Computed values

Calculations on an inhibitor layer of benzoic acid (bound by PhCOOH → C7H5O2* + ½ H2) on bare W(110) (1.48 nm² cell) with r²SCAN+rVV10 (remark: this method missed its lab check on layers' densities and losses) yield a saturation coverage (until sites run out or further molecules gain over 2.0 eV less than the first) of 2.0 molecules per nm².
With optB88-vdW//r²SCAN+rVV10, we obtain for an inhibitor layer of acetylacetone (enol) (bound by Hacac + OH* → C5H7O2* + H2O) on amorphous TiO2 with 4.1 OH per 100 Å² of surface (1.46 nm² surface unit cell) (remark: r2SCAN+rVV10 missed its lab check on layers' densities and losses; one patch of a glass that a learned potential made; sensitive to the site) a saturation coverage (until sites run out or further molecules gain over 1.0 eV less than the first) of 2.7 molecules per nm².
With r²SCAN+rVV10, we obtain for an inhibitor layer of butylamine (bound by BuNH2 → C4H10N* + ½ H2) on bare Mo(110) (1.54 nm² cell) (remark: this method missed its lab check on layers' densities and losses) a saturation coverage (until sites run out or further molecules gain over 1.2 eV less than the first) of 5.9 molecules per nm².
With r²SCAN+rVV10, we obtain for an inhibitor layer of 1-hexene (bound by BuCHCH2 + H* → C6H13*) on amorphous SiO2 with 4.1 OH per 100 Å² of surface (1.45 nm² surface unit cell) (remark: this method missed its lab check on layers' densities and losses; one patch of a glass that a learned potential made; the slab has a lower form; this layer may not form) a saturation coverage (until sites run out or further molecules gain over 0.6 eV less than the first) of 3.4 molecules per nm².
Calculations on an inhibitor layer of acetylacetone (enol) (bound by Hacac → C5H7O2* + ½ H2) on clean (100) surface of TiN (1.78 nm² surface unit cell) with r²SCAN+rVV10 (remark: this method missed its lab check on layers' densities and losses; its electronic state is in doubt) yield a saturation coverage (until sites run out or further molecules gain over 1.5 eV less than the first) of 3.4 molecules per nm².
Calculations on an inhibitor layer of 3-hexyne (bound by hexyne + H* → C6H11*) on amorphous HfO2 with 6.7 OH per 100 Å² of surface (1.19 nm² surface unit cell) with ωB97M-V//r²SCAN+rVV10 (remark: r2SCAN+rVV10 missed its lab check on layers' densities and losses; one patch of a glass that a learned potential made; this layer may not form) yield a saturation coverage (until sites run out or further molecules gain over 0.5 eV less than the first) of 2.5 molecules per nm².
With r²SCAN+rVV10, we obtain for an inhibitor layer of (dimethylamino)trimethylsilane (bound by SiMe3(NMe2) + H* → SiC3H9* + C2H7N) on Cu2O(100) with 5.6×10¹⁴ cm⁻² bridging OH (copper native oxide model) (1.43 nm² surface unit cell) (remark: this method missed its lab check on layers' densities and losses) a saturation coverage (until sites run out or further molecules gain over 0.5 eV less than the first) of 2.8 molecules per nm².
Calculations on an inhibitor layer of ethanol (bound by EtOH + OH* → C2H5O* + H2O) on a-MoO3 with 4.1 OH/nm² (Mo native oxide model) (1.46 nm² surface unit cell) with optB88-vdW//r²SCAN+rVV10 (remark: r2SCAN+rVV10 missed its lab check on layers' densities and losses; one patch of a glass that a learned potential made) yield a saturation coverage (until sites run out or further molecules gain over 0.6 eV less than the first) of 3.4 molecules per nm².